1. clean monoclinic ZrO2(-111) surface, surface O atom (bonded to 3 Zr, and to Sn of the adsorbate; 0.4 Å below the adsorbate-free surface's top heavy atom) beside intact adsorbed Sn(NMe2)4, coverage 0.75 per nm²: r2SCAN+rVV10 shortest bond length O-Zr 2.16 Å, longest bond length O-Zr 2.37 Å, bond length O-Sn (to the adsorbate) 2.38 Å